DFT results

| Compound | Symmetry | Functional | Atomic volume [A^3/atom] |
|---|---|---|---|
| TaVPt2 | C2/m | SevenNet-0 (machine-learned potential) | 15.7 |
| Pt4NiAl5 | Cmmm | r²SCAN | 13.9 |
| SrFe2O6 | P-31m | PET-OMat-S (machine-learned potential) | 13.0 |
| Pb4Sn2Te5Se | #12 | HSE | 32.8 |
| Zr2NiS4 | #8 | SevenNet-l3i5 (machine-learned potential) | 19.5 |
| ScGaIn6Al2N10 | #5 | r²SCAN | 13.9 |
| Sr2IrZn | #160 | r²SCAN | 32.6 |
| CaLaPdAu | #216 | r²SCAN | 24.3 |